First-principles data

nitrided SiO2 on Si0.75Ge0.25(110) strained to silicon, Si dangling bond (backed by three O) (charge +1; 5.7 Å into the amorphous SiO2 from the interface; nearest its centre are Si at 0.0 Å, O at 1.5 Å and O at 1.5 Å) in a stack | PBEsol on HSE06 geometries (remark: atoms' shifts narrowly missed their lab check; one small model of the interface) | initial-state Si 2p BE with the defect minus that without it, for one atom 3.8 Å from the defect center 0.62 eV | initial-state O 1s BE with the defect minus that without it, for one atom 3.9 Å from the defect center 0.58 eV
amorphous 5:1:3 indium-gallium-zinc oxide, 12 O atoms (those within 4 Å of the defect) at interstitial H (charge -1; as H on metal; nearest metals Zn at 1.7 Å, In at 1.9 Å, In at 2.7 Å, In at 3.3 Å and Ga at 3.3 Å) | DFT (r2SCAN) (remark: not checked against measurements; a learned potential made the glass; usually not the lowest form at this charge; without the cell's charged background, about 0.2 eV higher per unit of positive charge) | average initial-state O 1s BE shift vs. the same atoms in the defect-free cell -0.19 eV
reaction Ir(C2H4)2(Cp)* → Ir(C2H4)2* + (Cp)* on Ir(111) precovered with 5.6 NH per nm², supercell area of 1.61 nm² | harmonic transition-state theory on optB88-vdW//rev-vdW-DF2 (remark: the same calculation in rev-vdW-DF2 missed its lab check on clean surfaces' barriers; the layer rearranges into a lower form than its reference; counts from the reactant's rearranged layer; the search may have missed a lower arrangement of the layer; a lower path, on which other bonds change too, may exist; the saddle is mainly another motion than the bond's breaking; may be too fast, as any rise to the separated fragments isn't counted) | log₁₀ of the forward rate constant k_f (s⁻¹) at 200 °C -5.7 | log₁₀ of the forward rate constant k_f (s⁻¹) at 300 °C -2.6 | log₁₀ of the forward rate constant k_f (s⁻¹) at 400 °C -0.4
clean Mo(110), surface Mo atom (bonded to 10 Mo, and to 2 C and Co of the adsorbate; 0.2 Å above the adsorbate-free surface's top heavy atom) beside intact adsorbed dicobalt hexacarbonyl tert-butylacetylene, 0.65 nm⁻² coverage | PBEsol ΔSCF on r²SCAN+rVV10 geometries (remark: its lab check passed, but had no case like this; partly dissociated, with a bond stretched by over 18%) | E_B(Mo 3d5/2) (E_F = 0, calibrated to one experimental line) 227.95 eV | Mo 3d5/2 binding energy shift relative to the substrate peak 0.05 eV
uncoated GaN(10-10) substrate, ordered monolayer of the carboxylic acid C12H24O3 (R-COOH → RCOO* + H*, R = 11-hydroxyundecyl, H* on a surface anion) | r²SCAN+rVV10 on rev-vdW-DF2 geometries (remark: this kind of calculation missed its lab check) | energetically most favorable coverage on a per-molecule basis (out of 2.43, 3.04 and 4.06) 3.04 molecules/nm²
interface-adjacent O interstitial in the Al2O3/Al0.25Ga0.75N(0001) heterostructure, 0.5 Å into the Al0.25Ga0.75N from interface 1, the Ga face, (0001), of Al0.25Ga0.75N against Al2O3, bonded to 1 Al + 3 Ga at charge +2, bonded to 1 Al + 2 Ga at charge -2, Fermi level at the VBM of Al0.25Ga0.75N, against O2 molecules | hybrid DFT (HSE06) (remark: one site in one model; includes a wider rearrangement of the stack; its depth differs with its charge; not checked against measurements) | formation energy of the defect with charge q = -1 3.98 eV
amorphous-phase Ga2O3, O atom (bonded to 3 Ga; 2.59 Å from the defect) at an O vacancy holding one H (charge -1; as H on metal; the missing O was bonded to 3 Ga; nearest metals Ga at 1.5 Å, Ga at 1.8 Å, Ga at 2.2 Å, Ga at 3.3 Å and Ga at 3.4 Å) | DFT (r2SCAN) (remark: such values missed their lab check; a learned potential made the glass; metals trap two of the electrons) | C_Q (e²qQ/h) of ¹⁷O 5.70 MHz | electric field gradient asymmetry parameter 0.04
hafnium oxide HfO2 (Pca21), F_{O}-Si_{Hf} associate, charge 0, spin 1/2, on the O site with 3 Hf at a mean 2.10 Å, about C1 symmetry, nucleus: Si with 3 O at 1.69 to 1.72 Å, part of the defect and with the most spin | PBEsol on HSE06 geometries (remark: this charge is never the stable one; the electron may be partly the host's own; the isotropic part lacks core polarization) | isotropic part of the ²⁹Si hyperfine tensor -1610 MHz | anisotropic part b of the silicon-29 hyperfine interaction (where A∥ = a + 2b) -51.3 MHz
gaseous Mo(CO)5(SMe2), name: pentacarbonyl(dimethyl sulfide)molybdenum | ωB97M-V without VV10//ωB97X-D3(BJ) | μ 5.19 D
Al(CH3)2Cl* dissociation to Al(CH3)Cl* + CH3* on Sc-precovered Al3Sc(111) (Al/Sc termination, 10.3 Sc adatoms nm⁻²), supercell area of 1.16 nm² | harmonic transition-state theory on RPBE//rev-vdW-DF2 (remark: the barrier may be too high, as the path starts above the reactants' lowest state; may be too fast, as any rise to the separated fragments isn't counted) | log10 of the reaction probability per gas-surface collision at 300 °C 0.0
a-In-Ga-O (cation ratio In:Ga = 3:1), In atom (neighbours O at 2.05, 2.08, 2.11, 2.12 and 2.24 Å; nearest metal Ga at 3.15 Å), no defects, quench #7 | r²SCAN ΔSCF (remark: not checked against measurements; a learned potential made the glass) | In 3d core-level shift (CLS) from the mean In binding energy in the pristine film -0.18 eV
the reaction Hf(HBr)NBr2* → HfNBr2* + HBr* on Hf/N-terminated HfN(100) | r²SCAN+rVV10//rev-vdW-DF2 (remark: the same calculation in rev-vdW-DF2 missed its lab check; freeing the products takes more than this barrier; a reactant or product has no intact minimum) | energy barrier for the surface reaction from the adsorbed initial state 0.07 eV
Zr_Ru in RuAl(110) (Al/Ru-terminated, site depth 2.1 Å) | rev-vdW-DF2 (remark: this method missed its lab check on pure metals) | substitution energy of Zr for Ru relative to bulk Zr and bulk Ru -0.67 eV | energy of the impurity at this site relative to the same kind of site 4.2 Å deep (negative means more stable here) -0.99 eV
4H-SiC, B_{Si}-Cl_{C} associate, 4H polytype, charge -1, spin 1/2, on the hexagonal site of C and the quasi-cubic site of Si, about C1 symmetry, nucleus: Cl with 2 Si at 2.14 to 2.44 Å and 1 B at 2.31 Å, part of the defect, 2.44 Å from the atom with the most spin | r²SCAN on HSE06 geometries (remark: the isotropic part lacks core polarization; in a test radical the isotropic part was over 25% off the all-electron value) | isotropic hyperfine parameter A_iso of chlorine-35 40.7 MHz | b(³⁵Cl) (with A∥ = a + 2b) 2.72 MHz
uncoated NiAl(110) substrate, ordered monolayer of the phosphonic acid C10H6F17O3P (R-PO(OH)2 → RPO3H* + ½ H2, R = 1H,1H,2H,2H-perfluorodecyl), packing density 2.89 molecules/nm², 1 per supercell | rev-vdW-DF2 | count of tail torsion angles in the gauche state 0 per cell | average number of bonds to the surface 2 per molecule | mean O_ads–Al_surf bond length 1.90 Å
magnesium oxide MgO, Li_{Mg}-Ti_{Mg} associate, charge 0, spin 1/2, about Cs symmetry, nucleus: O with 1 Ti at 2.07 Å and 5 Mg at 2.12 to 2.20 Å, 2.07 Å from the atom with the most spin | r²SCAN on HSE06 geometries | e²qQ/h for ¹⁷O -0.41 MHz | spin density integrated over the atom's Voronoi cell -0.006 electrons